When ordered Hf$_{0.75}$Ti$_{0.25}$N (C2/m, No. 12) is calculated with LDA, the density of electronic states g(E) within roughly 0.4 eV on either side of the Fermi level is 0.361 states/eV per atom.

When Nb$_{2}$VCN$_{2}$ (P3m1, No. 156) is calculated with HSE06, the density of electronic states g(E) within roughly 0.4 eV on either side of the Fermi level is 0.324 states/eV per atom.